K3O6OsRb2 (C2/m, #12); r²SCAN; hole mass (along b) 11 m_e; hole mass (at 15° from the normal to the bc plane) 13 m_e
Cl6CoKV (C2, #5); r2SCAN+U+rVV10; volume 26 Å³/atom
I2OsTh2 (R-3m, #166); HSE06; theoretical band gap with spin-orbit coupling 0.00 eV
diammonium hexachloropalladate ((NH4)2PdCl6) (Fm-3m, #225); r2SCAN+rVV10; theoretical band gap 1.2 eV
Br2F2PbTl2 (I4/mmm, #139); r2SCAN+rVV10; hole mass (in the ab plane) 0.44 m_e
Bi4Ir (I41/a, #88); r2SCAN+rVV10; interband ε2 (0.5 eV) 81; interband ε2 (0.75 eV) 63; interband ε2 (1 eV) 55; interband ε2 (1.25 eV) 39; interband ε2 (1.5 eV) 29; interband ε2 (2 eV) 21
Zr2Pd4Pt (C2/m); r²SCAN; elastic constant (C11) 263 GPa; elastic constant (C12) 157 GPa; elastic constant (C13) 121 GPa; elastic constant (C22) 249 GPa; elastic constant (C23) 161 GPa; elastic constant (C33) 240 GPa
Ba2CuF14Fe2Mg (C2/c, #15); r2SCAN+U; nearest neighbours (Cu–F) 1.90 Å; nearest neighbours (Fe–F) 1.91 Å; nearest neighbours (Mg–F) 2.05 Å; nearest neighbours (Ba–F) 2.65 Å
NaCeNiSe3 (P21/m); r2SCAN+rVV10; formation energy -1.3 eV/atom
ErGa2 (P6/mmm, #191); r²SCAN; shear modulus 62.3 GPa; Young's modulus 150 GPa; Poisson ratio 0.21; density 8.42 g/cm³; hydrostatic bulk modulus 81.9 GPa; universal anisotropy index 0.18
IrSiZn2 (P63/mmc, #194); r²SCAN; wavelength (dip in reflectance) 690 nm; reflectance (dip in reflectance) 37 %
F8TeZn2 (C2/m, #12); r²SCAN; distance to the next valence band 1.46 eV